Calculated properties

one Bi atom on free-standing pristine monolayer 1T-SnS2, at its deepest site by r²SCAN+rVV10 (remark: the spin state depends on the k-mesh) → Hirshfeld moment on Bi 0.01 μB, total spin moment M_tot 1 μB